Calculations on a C atom (bonded to H and 3 F) of intact adsorbed CHF3 on amorphous HfO2 with 6.7 F atoms/nm² (coverage 0.84 per nm²) with r2SCAN+rVV10 (remark: one small patch, and a learned potential made the glass; the surface is metastable, as it has a lower form) yield an interatomic distance between bonded C and H atoms of 1.09 Å, a C-F bond length (min) of 1.32 Å, a max. C-F bond distance of 1.38 Å and a height relative to the topmost heavy atom of the surface before adsorption of -1.2 Å.

With r2SCAN+rVV10, we obtain for a C atom (in C8H17Cu2N2; bonded to H, N and 2 C; one of 2 alike) of the adsorbed product of the step O-H* + [Cu(iPr-amd)]2 → O-Cu2(iPr-amd)* + HiPr-amd (iPr-amd = N,N'-diisopropylacetamidinato) on hydroxylated α-Al2O3(0001), with 15.3 bridging OH per nm² (coverage 0.73 per nm²) (remark: the product may have lower forms) an interatomic distance between bonded C and H atoms of 1.09 Å, an interatomic distance between bonded C and N atoms of 1.46 Å, an interatomic distance between bonded C atoms of 1.53 Å and a height relative to the topmost heavy atom of the surface before adsorption of 4.2 Å.

With r2SCAN+rVV10, we obtain for a C atom (bonded to 3 H and N) of intact adsorbed HNEtMe on Si-terminated bare CoSi2(111) surface (outermost trilayer Si-Co-Si) (coverage 0.91 per nm²) an interatomic distance between bonded C and H atoms of 1.09 Å, an interatomic distance between bonded C and N atoms of 1.49 Å and a height relative to the topmost heavy atom of the surface before adsorption of 2.6 Å.

Calculations on a surface C atom (bonded to 3 H, and to O of the adsorbate; 0.7 Å above the adsorbate-free surface's top heavy atom) beside reacted H2O (split into CH4O (with CH3 from the slab, with no bond to the surface) and H (on O)) on α-cristobalite-type SiO2(101) with a surface OCH3 concentration of 4.9 × 10¹⁸ m⁻² (coverage 0.61 per nm²) with r2SCAN+rVV10 (remark: other products may be lower) yield an interatomic distance between bonded C and H atoms of 1.09 Å and an interatomic distance of the C-O bond (substrate to adsorbate) of 1.43 Å.

Calculations on a C atom (in C2H5Zn; bonded to 3 H and C) of the adsorbed product of the step Ge-H* + ZnEt2 → Ge-ZnEt* + C2H6 on Ge(100)-(2×1):H with H–Ge–Ge–H dimers (coverage 0.78 per nm²) with r2SCAN+rVV10 (remark: the product may have lower forms) yield an interatomic distance between bonded C and H atoms of 1.09 Å, an interatomic distance between bonded C atoms of 1.53 Å and a height relative to the topmost heavy atom of the surface before adsorption of 3.3 Å.

Calculations on a C atom (in C6H14NSi; bonded to H, N and 2 C; one of 2 alike) of reacted SiH3(NiPr2) (split into C6H14NSi (on Pd) and 3 × H (on Pd)) on Pd(111) (clean surface) (coverage 0.95 per nm²) with r2SCAN+rVV10 (remark: other products may be lower) yield an interatomic distance between bonded C and H atoms of 1.10 Å, an interatomic distance between bonded C and N atoms of 1.49 Å, an interatomic distance between bonded C atoms of 1.53 Å and a height relative to the topmost heavy atom of the surface before adsorption of 4.1 Å.

With r2SCAN+rVV10, we obtain for a C atom (bonded to 3 H and Si; C-Si 1.85 Å) of intact adsorbed SiMe2(NMe2)2 on bare bixbyite In2O3(111) (coverage 0.56 per nm²) an interatomic distance between bonded C and H atoms of 1.09 Å and a height relative to the topmost heavy atom of the surface before adsorption of 2.3 Å.

With r2SCAN+rVV10, we obtain for a C atom (in C4H10Al; bonded to 3 H and C; one of 2 alike) of the adsorbed product of the step AlEt3 → AlEt2* + Et* on bare TiN(100) (coverage 0.86 per nm²) (remark: the product may have lower forms) an interatomic distance between bonded C and H atoms of 1.09 Å, an interatomic distance between bonded C atoms of 1.54 Å and a height relative to the topmost heavy atom of the surface before adsorption of 3.6 Å.

Calculations on a C atom (in C6H17HfN2O; bonded to 3 H and C; one of 2 alike) of the adsorbed product of the step O-Hf(NEtMe)3* + H2O → O-Hf(NEtMe)2(OH)* + HNEtMe (earlier: Hf(NEtMe)4 binds at O-H and loses NEtMe as HNEtMe) on hydroxylated m-ZrO2(001) at a bridging OH coverage of 7.5 nm⁻² (coverage 0.93 per nm²) with r2SCAN+rVV10 (remark: the product may have lower forms) yield an interatomic distance between bonded C and H atoms of 1.09 Å, an interatomic distance between bonded C atoms of 1.53 Å and a height relative to the topmost heavy atom of the surface before adsorption of 2.6 Å.

With r2SCAN+rVV10, we obtain for a C atom (bonded to H and 2 C; one of 2 alike) of intact adsorbed InCp on bare Cu(111) (coverage 1.14 per nm²) an interatomic distance between bonded C and H atoms of 1.08 Å, an interatomic distance between bonded C atoms of 1.41 Å and a height relative to the topmost heavy atom of the surface before adsorption of 3.8 Å.

With r2SCAN+rVV10, we obtain for a C atom (in C8H13Pt; bonded to 3 H and Pt; one of 2 alike) of the adsorbed product of the step Pt(MeCp)Me3 → Pt(MeCp)Me2* + Me* on Al(111) (clean surface) (coverage 0.91 per nm²) (remark: the product may have lower forms) an interatomic distance between bonded C and H atoms of 1.09 Å, an interatomic distance between bonded C and Pt atoms of 2.06 Å and a height relative to the topmost heavy atom of the surface before adsorption of 3.3 Å.

With r2SCAN+rVV10, we obtain for a C atom (bonded to 3 H and C; one of 4 alike) of intact adsorbed SiH3(NiPr2) on TiO2(101) (anatase, clean surface) (coverage 0.86 per nm²) an interatomic distance between bonded C and H atoms of 1.09 Å, an interatomic distance between bonded C atoms of 1.53 Å and a height relative to the topmost heavy atom of the surface before adsorption of 5.2 Å.